First-principles data

amorphous SiO2 of ordinary density, built by bond switching, one triplet O2 molecule, at one cell's bottleneck, in a ring of 10 Si and 10 O atoms, centred 2.62 Å from the nearest atom of the undisturbed glass, closest contact O to O 2.64 Å, at the transition state by r²SCAN+rVV10 (remark: the glass is a bond-switching model; the search can miss sites where the gas takes an electron or reacts) -> maximum guest harmonic frequency in the frozen-host approximation 1630 cm-1, ω_harm of the guest (2nd highest mode, fixed host) 210 cm-1, 3rd highest harmonic frequency of the guest (host atoms fixed) 180 cm-1, 4th highest guest harmonic frequency in the frozen-host approximation 140 cm-1, 5th highest guest harmonic frequency in the frozen-host approximation 90 cm-1